Calculated properties

At the PBEsol+D3 level, ordered Mg0.5Zn0.5Se0.5S0.5 in No. 9 shows an energy relative to the composition-weighted average of MgZnSe2 and MgZnS2 in their I-42d forms of 0.605 meV per atom.